Simulation summary

Calculations on an O atom (neighbours Ga at 1.93 Å (which has 5 O), Zn at 1.98 Å (4 O), In at 2.14 Å (6 O); 3.54 Å from the defect) at an O vacancy with one H 2.0 Å away (charge -1; as H on metal; the missing O was bonded to 1 In and 2 Ga; the metals nearest to the vacant site are In at 1.5 Å, Ga at 2.0 Å, Ga at 2.6 Å, Zn at 3.3 Å and Ga at 3.4 Å) in amorphous phase of In-Ga-Zn-O with 2:3:1 cation stoichiometry with HSE06 on r2SCAN geometries (remark: such values missed their lab check; a learned potential made the glass; it may ionize in a larger cell; metals trap two of the electrons, and in HSE06 such forms are almost never as stable as charge +1) yield a ¹⁷O NMR quadrupolar coupling parameter C_Q of -3.53 MHz and an asymmetry parameter η of the electric field gradient tensor of 0.35. With transition-state theory on rev-vdW-DF2//r2SCAN+rVV10, we obtain for the etch step H(g) → H (on its neighbour O), with none of the surface's bonds parted, though O-Si is stretched to 2.3 Å (the first reaction of H• near the Si-O back bond of (*O)2(*S)SiF; S in place of one of the site's O neighbours) on hydroxylated α-cristobalite SiO$_2$(101) with 4.9 single silanols per nm² (periodic surface cell, 1.63 nm² in area) (remark: r2SCAN+rVV10 missed its lab check on barriers; another bond may react more easily; semilocal DFT tends to lower or remove radicals' barriers) a log10 of the gas-surface reaction rate per open site in s⁻¹ at 1 Torr and 25 °C, gas phase as the initial state of -14.6, a log10 of the gas-surface reaction rate per open site in s⁻¹ at 1 Torr and 250 °C, gas phase as the initial state of -6.2 and a log10 of the gas-surface reaction rate per open site in s⁻¹ at 1 Torr and 600 °C, gas phase as the initial state of -1.7.